DFT results

crystal; space group; theory; remark; result
CaPd3Sb2; C2/m; r2SCAN; -; theoretical E_gap 0.00 eV
CdCr2(P2O7)2; P-1; r²SCAN+U shifted to the HSE06 gap; -; "index of refraction at 589 nm along a principal axis tilted 41° from a 1.75; refractive index at 589 nm for light polarized at 35° to b 1.76; n(589 nm) at 44° from c 1.78"
Ca2Mn9O13; P-1; r²SCAN+U; -; "mean atoms-in-molecules (AIM) basin volume for Ca 11.3 Å^3; mean atoms-in-molecules (AIM) basin volume for Mn 9.1 Å^3; mean atoms-in-molecules (AIM) basin volume for O 12.6 Å^3"
Dy3Rh3Ga8; Immm; r2SCAN; metallic, and in good metals electrons carry most of the heat; "B/G ratio 1.92; longitudinal speed of sound 4.46 km s⁻¹; shear-wave speed cs 2.48 km s⁻¹; average sound speed v_avg 2.76 km s⁻¹; θD 315 K; minimum lattice thermal conductivity 0.77 W m-1 K-1"
La4BiSb2; I-42d; r²SCAN+rVV10; -; "volume magnetization μ0M 0.074 T; DOS spin polarization at EF -15 %"
LaIrP; P213; r2SCAN; -; "colour parameter L* 78; CIELAB red-green coordinate a* -3; b* coordinate in CIELAB colour space 6; C* 6"
Sc4SnC2Se; P-6m2; r2SCAN; -; bulk modulus K 109 GPa
LaPdCuP2; I-4m2; r2SCAN; -; "interband part of Im ε(ω) at a photon energy of 0.5 eV 27; interband part of Im ε(ω) at a photon energy of 0.75 eV 18; interband part of Im ε(ω) at a photon energy of 1 eV 15; interband part of Im ε(ω) at a photon energy of 1.25 eV 23; interband part of Im ε(ω) at a photon energy of 1.5 eV 18; interband part of Im ε(ω) at a photon energy of 2 eV 14"